DFT results

amorphous Ta₂O₅ with a surface OH density of 4.7 nm⁻², C atom (in C8H19N2Ta; bonded to N and 3 C) of the adsorbed product of the step O-H* + O-Ta(NtBu)(NEt2)2* → (O)2Ta(NtBu)(NEt2)* + HNEt2 (earlier: Ta(NtBu)(NEt2)3 binds at O-H and loses NEt2 as HNEt2), 0.79 nm⁻² coverage
functional: r2SCAN+rVV10
remark: one small patch, and a learned potential made the glass; the surface is metastable, as it has a lower form; the product may have lower forms
C-N bond distance: 1.44 Å
bond length d(C-C): 1.53 Å
height z (z = 0 at the top heavy atom of the adsorbate-free surface): 1.4 Å

silicon, (Ga_Si + Au_Si) complex, charge 0, spin 1, about C3v symmetry, nucleus: Au with 3 Si at 2.42 Å and 1 Ga at 2.66 Å, part of the defect and with the most spin
functional: DD-PBE0 on HSE06 geometries
remark: transition-metal guests' couplings missed their lab check; the ground state is unsure; the orbital term is left out, and may be large
isotropic part of the ¹⁹⁷Au hyperfine tensor: -35.1 MHz
b(¹⁹⁷Au) (A_∥ = A_iso + 2b): -9.42 MHz